First-principles data

r2SCAN meta-GGA predicts that SrIr2O6 (P-31m) has an elongation of the equilibrium shape of 1, a flatness of the equilibrium shape of 1.25, a mean surface energy of the equilibrium shape of 0.873 J/m², a formation energy of a 5 nm particle of -1.300 eV per atom and a sphericity of the equilibrium shape of 0.89.
r²SCAN+rVV10 predicts that Ag3CaBa (Cmcm, orthorhombic) has an elongation of the equilibrium shape of 1.07, a flatness of the equilibrium shape of 1.088, a mean surface energy of the equilibrium shape of 0.69 J/m², a formation energy of a 5 nm particle of -0.094 eV per atom and a sphericity of the equilibrium shape of 0.93.
r²SCAN+rVV10 gives CaSb2Te4 (R-3m, rhombohedral) an elongation of the equilibrium shape of 1, a flatness of the equilibrium shape of 2.647, a share of the equilibrium shape on its main form of face of 58 %, a mean surface energy of the equilibrium shape of 0.27 J/m², a formation energy of a 5 nm particle of -0.515 eV per atom and a sphericity of the equilibrium shape of 0.76.
r2SCAN meta-GGA predicts that MoWZr (Imma, orthorhombic) has an elongation of the equilibrium shape of 1.01, a flatness of the equilibrium shape of 1, a mean surface energy of the equilibrium shape of 2.95 J/m², a formation energy of a 5 nm particle of 0.288 eV per atom and a sphericity of the equilibrium shape of 0.98.